Computed values

Crystal, Symmetry, System, Method, Remark, ΔE_sub [eV]
rhombohedral Sn₇Ge₂Si₅, #160, "As dopant on a Ge site (next to 1 Si and 3 Sn), substituted fraction x = 1/6", r2SCAN, -, 0.4
rhombohedral Al₃MgCa₂, #166, "Sn dopant on an Al site, substituted fraction x = 1/24", r2SCAN, -, -0.5
cubic CdSe, #225, "Si dopant on a Se site, substituted fraction x = 1/16", r2SCAN, doubtful: it includes the strain energy of another functional's geometry, 3.9
triclinic Al₂CdS₃Se, #1, "P dopant on a Se site, substituted fraction x = 1/5", SevenNet-0 (machine-learned potential), -, 1.4
monoclinic Sc₄CNSe₂, #10, "Ti dopant on a Sc site (next to 2 C and 1 N), substituted fraction x = 1/16", r2SCAN, -, 0.9
cubic K₂FrAs, #225, "Cs dopant on a K site, substituted fraction x = 1/16", r2SCAN+SOC, doubtful: it includes the strain energy of another functional's geometry, 0.2
orthorhombic Rh₄ScLa₂Ge₃, #21, "As dopant on a Ge site (5-fold site), substituted fraction x = 1/9", r2SCAN, -, -0.4
triclinic LiCl₂, #2, "Na dopant on a Li site, substituted fraction x = 1/8", SOGGA, doubtful: it includes the strain energy of another functional's geometry, 0.2
baddeleyite-type TaNO, -, "Zr dopant on a Ta site, substituted fraction x = 1/8", HSE06, doubtful: it includes the strain energy of another functional's geometry, 0.9
monoclinic B₅N₃As₂, #8, "Sb dopant on an As site (site 1 of 2), substituted fraction x = 1/6", OFR2, doubtful: it includes the strain energy of another functional's geometry, 3.0
MgB4, Pnma, "Y substituting for Mg, 1 in 8", r2SCAN, -, -0.6
rhombohedral Tl₂LaRbI₆, #146, "In dopant on a Tl site (site 1 of 2), substituted fraction x = 1/6", SevenNet-0 (machine-learned potential), -, 0.4